DFT results

## OH-terminated α-cristobalite SiO2(101) with 4.9 single Si-OH groups per nm², band of the C-H stretch of CH2 bonded to C and N (mixed with the antisymmetric C-H stretch of CH2 bonded to two C; the highest in wavenumber of 3 such; one mode per cell) at the reacting site after the step O-H* + SiMe3(NC4H8) → O-SiMe2(NC4H8)* + CH4, cell area 1.6 nm²
PBEsol results
remark: not checked against measurements; the product may have lower forms; rough, from few k-points
absolute IR intensity A per cell (E ∥ surface, both directions summed): 2.4 km/mol

## initially bare Si(111), with adatoms and rest atoms (2×2), then modified (added H: 1.3 per nm²), recoil ejection of SiH from the surface, T = 0 K, supercell area 1.54 nm², one trajectory following a 9.114 eV outward normal recoil of the whole SiH species, with its Si atom 1.49 Å deeper than the topmost atom and 3 Si–Si bonds to the surface
r²SCAN molecular dynamics results
restoring force on the SiH group at t = 96.69 fs: 0.29 eV/Å